DFT results

When rhombohedral Al4C3 (+2.4% uniaxial strain along [1-100]) is calculated with MACE-MPA-0 (machine-learned potential), the strain energy per atom is 4.280 meV per atom and the uniaxial stress (tension positive) is 4.963 GPa.
We ran DFT (r2SCAN) on berthierite (FeSb2S4) (+2.4% biaxial strain in the (001) plane, other dimensions held) and found that its strain energy per atom is 9.034 meV per atom and its mean in-plane stress σ_∥ (positive = tensile) is 2.916 GPa.
We ran MACE-MPA-0 (machine-learned potential) on rhombohedral TiSi3O8 (R3m, #160) (+3.38% shear strain between [0001] and [1-100]) and found that its strain energy per atom is -2.368 meV per atom and its shear stress τ is 1.127 GPa.
We ran MACE-MPA-0 (machine-learned potential) on orthorhombic Au2AgSn (Amm2, #38) (+3% uniaxial strain along [001]) and found that its strain energy per atom is 1.137 meV per atom and its uniaxial stress (tension positive) is 0.581 GPa.
When rhombohedral Ti3Mo3Co7 (R3m, #160) (-1.5% biaxial strain in the (11-20) plane) is calculated with DFT-PBEsol (remark: doubtful), the strain energy per atom is 8.792 meV per atom.
When tetragonal ordered Ga0.75Al0.25As (P-4m2, #115) (+2% biaxial strain in the (001) plane) is calculated with GFN1-xTB (tight binding), the strain energy per atom is 4.222 meV per atom and the mean in-plane stress σ_∥ (positive = tensile) is 1.410 GPa.
We ran PET-MAD-S 1.6 (machine-learned potential) on tetragonal YSc2N3 (P4/mmm, #123) (+1.5% biaxial strain in the (100) plane) and found that its strain energy per atom is 6.748 meV per atom and its mean in-plane stress σ_∥ (positive = tensile) is 5.631 GPa.
When ThGa2 (I41/amd) (+1.6% biaxial strain in the (001) plane, other dimensions held) is calculated with MACE-MPA-0 (machine-learned potential), the strain energy per atom is 8.051 meV per atom and the mean in-plane stress σ_∥ (positive = tensile) is 3.465 GPa.
When monoclinic Ca2FeSbO6 (P21/m, #11) (+4.5% biaxial strain in the (100) plane) is calculated with MACE-MPA-0 (machine-learned potential) (remark: not the ground state), the strain energy per atom is 37.83 meV per atom and the mean in-plane stress σ_∥ (positive = tensile) is 10.38 GPa.
When 2H-WTe2 (P63/mmc) (-4.5% biaxial strain in the (0001) plane) is calculated with vdW-DF2, the strain energy per atom is 51.59 meV per atom and the mean in-plane stress σ_∥ (positive = tensile) is -6.645 GPa.
We ran PET-OMat-S (machine-learned potential) on tetragonal Ba2HfTe4 (I4/mmm, #139) (+2.4% biaxial strain in the (001) plane) and found that its strain energy per atom is 9.045 meV per atom and its mean in-plane stress σ_∥ (positive = tensile) is 1.500 GPa.
We ran PET-OMat-S (machine-learned potential) on tetragonal TaTiC2 (P4/mmm, #123) (+0.8% uniaxial strain along [100]) and found that its strain energy per atom is 0.903 meV per atom and its uniaxial stress (tension positive) is 3.408 GPa.
When TiSiO4 (C2) (+1.5% uniaxial strain along [001]) is calculated with DFT-PBEsol, the strain energy per atom is 0.503 meV per atom and the uniaxial stress (tension positive) is 0.567 GPa.
When β-SnSe (+1.6% uniaxial strain along [001], other dimensions held) is calculated with rev-vdW-DF2, the strain energy per atom is 1.542 meV per atom and the uniaxial stress (tension positive) is 1.179 GPa.
When h-BN (P63/mmc) (-1% uniaxial strain along [1-100]) is calculated with GFN1-xTB (tight binding), the strain energy per atom is 2.244 meV per atom and the uniaxial stress (tension positive) is -7.873 GPa.
When an isolated sheet of BiSbSe3 (+2% biaxial strain in its plane) is calculated with DFT (r2SCAN), the strain energy per atom is 6.356 meV per atom and the avg. in-plane σ_2D (tension > 0) is 1.764 N/m.
When triclinic AlCu (P-1, #2) (+2% uniaxial strain along [001], other dimensions held) is calculated with EAM (force field), the strain energy per atom is 4.438 meV per atom and the uniaxial stress (tension positive) is 4.978 GPa.
When orthorhombic P2Te3 (Pnma, #62) (-1% biaxial strain in the (100) plane) is calculated with PBE+D3(BJ), the strain energy per atom is 1.682 meV per atom and the mean in-plane stress σ_∥ (positive = tensile) is -0.931 GPa.
We ran DFT-PBE on rhombohedral ordered Sn0.2Si0.8 (R-3m, #166) (-2.4% biaxial strain in the (10-10) plane) and found that its strain energy per atom is 13.79 meV per atom and its mean in-plane stress σ_∥ (positive = tensile) is -3.951 GPa.
When monoclinic In2GeSiO7 (Cm, #8) (-3% uniaxial strain along [100], other dimensions held) is calculated with DFT-PBEsol (remark: doubtful), the strain energy per atom is 6.673 meV per atom.
When Sc4InN5 (I4/m) (-1% biaxial strain in the (001) plane) is calculated with DFT-PBEsol, the strain energy per atom is 3.156 meV per atom and the mean in-plane stress σ_∥ (positive = tensile) is -4.451 GPa.
When monoclinic Li2TiO3 (C2/c, #15) (-2.4% biaxial strain in the (001) plane, other dimensions held) is calculated with DFT-PBE, the strain energy per atom is 10.69 meV per atom and the mean in-plane stress σ_∥ (positive = tensile) is -7.919 GPa.
We ran PET-MAD-S 1.6 (machine-learned potential) on hexagonal NaNbS2 (P63/mmc, #194) (-0.75% biaxial strain in the (0001) plane) and found that its strain energy per atom is 1.317 meV per atom and its mean in-plane stress σ_∥ (positive = tensile) is -1.581 GPa.
When low quartz (SiO2) (+1.5% biaxial strain in the (0001) plane, other dimensions held) is calculated with rigid-ion Morse (force field), the strain energy per atom is 1.629 meV per atom and the mean in-plane stress σ_∥ (positive = tensile) is 1.333 GPa.